DFT results

MgCoV2O7 (C2)
functional: PBE+U
calculated gap between occupied and unoccupied bands at the sampled k-points (may overestimate the band gap, reported as 0 below 0.1 eV): 2.15 eV

K2SeBr6 (Fm-3m), -1% biaxial strain in the (001) plane
functional: PBEsol
remark: doubtful
hole effective mass m_h* harmonically averaged over directions: 0.920 mₑ

HfSiC2 (P3m1)
functional: PBE
volume: 13.3 A^3/atom

BaCaNb2O6 (P4/mmm)
functional: MACE-MPA-0 (machine-learned potential)
minimum optical phonon frequency ω_min at the Γ point (imaginary modes negative): -120.7 cm⁻¹

HfN (F-43m), +1% biaxial strain in the (110) plane
functional: PW91
D(E) averaged from about 0.2 eV below to about 0.2 eV above E_F: 0.324 states/eV per atom
⟨v_F⟩: 7.373 10⁵ m/s

TiGeO4 (Cmmm), +0.8% biaxial strain in the (001) plane
functional: PBE
largest Ti–ligand distance in the first coordination shell: 2.034 Å
out-of-plane strain normal to (001): -0.446 %

spinel NiCo2S4, -0.75% biaxial strain in the (001) plane
functional: PBEsol
volume: 13.8 A^3/atom

BaSrCa2Sn2 (Pmn21), +5.4% shear strain between [001] and [100]
functional: PBEsol
remark: doubtful: the gap is so narrow that the bands may be inverted
conduction-band effective mass: 0.19 mₑ

ScAlO3 (R3c), +1.6% biaxial strain in the (0001) plane
functional: HSE06
calculated lowest direct bandgap: 6.826 eV

Hg5Zn3SSe7 (R3m)
functional: vdW-DF-cx
formation energy per atom: -0.36 eV atom⁻¹

MgEr (Pm-3m)
functional: PBEsol
D(E) averaged from about 0.2 eV below to about 0.2 eV above E_F: 3.573 states/eV per atom
⟨v_F⟩: 0.941 10⁵ m/s
spin polarisation near the Fermi level: -73.41 %
maximum site-projected spin moment: 2.421 Bohr magnetons

Ti2GeO6 (C2)
functional: MACE-MPA-0+D3(BJ) (machine-learned potential)
remark: without LO-TO splitting
highest Γ-point phonon frequency: 873 cm⁻¹

InTaCl8 (P2)
functional: PET-OMat-S+D3(BJ) (machine-learned potential)
bulk modulus: 10 GPa

CoNiGeSi (Pmc21), -1.5% biaxial strain in the (100) plane
functional: PET-OMAD-S (machine-learned potential)
volume: 12.2 A^3/atom

Fe2Ni (Fd-3m)
functional: EAM (force field)
total energy with respect to the Cmme structure: 238.0 meV atom⁻¹

MgCdZn8Se10 (P3m1), +3% biaxial strain in the (10-10) plane, other dimensions held
functional: r²SCAN
hole effective mass m_h* harmonically averaged over directions: 0.491 mₑ
energy difference ΔE with respect to the unstrained lattice: 17.33 meV atom⁻¹
average in-plane stress (tensile positive): 3.816 GPa